{"formula": "orthorhombic CoNi2Cu3Al6", "sg": "Cmmm", "xc": "HSEsol", "density of states within about 0.4 eV of the Fermi level [states/eV per atom]": 0.184, "spin polarisation near the Fermi level [%]": -10.49, "largest spin moment on one atom [μB]": 1.306}
{"formula": "Ti3InN2", "sg": "P63/mmc", "xc": "OFR2", "density of states within about 0.4 eV of the Fermi level [states/eV per atom]": 0.529}
{"formula": "tetragonal La2Rh4ZnGa3", "sg": "P-4m2", "case": "neutral Rh-site vacancy (site 2 of 3), 30-atom cell", "xc": "vdW-DF3-opt1", "density of states within about 0.4 eV of the Fermi level [states/eV per atom]": 0.563}
{"formula": "β-ZrSi", "sg": "Cmcm", "case": "Zr-site In, 1 in 12", "xc": "DFT (PBEsol)", "density of states within about 0.4 eV of the Fermi level [states/eV per atom]": 0.405}
{"formula": "monoclinic PdNb2S6", "sg": "C2/m", "case": "S-site Cl (site 1 of 3), 1 in 18", "xc": "DFT-LDA", "density of states within about 0.4 eV of the Fermi level [states/eV per atom]": 0.193}
{"formula": "B8 AlAs", "case": "Al-site Na, 1 in 18", "xc": "r2SCAN+D3(BJ)-ATM", "density of states within about 0.4 eV of the Fermi level [states/eV per atom]": 0.298}
{"formula": "cubic Mg7Au", "sg": "Fm-3m", "case": "Mg-site Pb (next to 12 Mg), 1 in 56", "xc": "LAK", "remark": "doubtful", "density of states within about 0.4 eV of the Fermi level [states/eV per atom]": 0.423}
{"formula": "L10 AuCu", "sg": "P4/mmm", "case": "Au-site Ge, 1 in 16", "xc": "BEEF-vdW", "density of states within about 0.4 eV of the Fermi level [states/eV per atom]": 0.289}
{"formula": "cubic Fe3Si", "sg": "Fm-3m", "case": "Si-site Mn, 1 in 8", "xc": "DFT-LDA", "density of states within about 0.4 eV of the Fermi level [states/eV per atom]": 1.110, "spin polarisation near the Fermi level [%]": 32.55, "net spin moment of the cell [μB]": 35.33, "largest spin moment on one atom [μB]": 2.327}
{"formula": "orthorhombic Ag2HgGeS2Te2", "sg": "Fmm2", "case": "Te-site Br, 1 in 8", "xc": "hybrid DFT (HSE06)", "density of states within about 0.4 eV of the Fermi level [states/eV per atom]": 0.125}
{"formula": "orthorhombic LaScCu4", "sg": "Cmmm", "case": "Cu-site Ni, 1 in 16", "xc": "optB88-vdW", "density of states within about 0.4 eV of the Fermi level [states/eV per atom]": 0.690}
{"formula": "tetragonal FeGe2", "sg": "I4/mcm", "measured": "ordered moment = 1 μB (for Fe, 4.2 K, approximate)", "xc": "DFT (r2SCAN)", "density of states within about 0.4 eV of the Fermi level [states/eV per atom]": 0.404, "spin polarisation near the Fermi level [%]": -5.14, "largest spin moment on one atom [μB]": 1.993}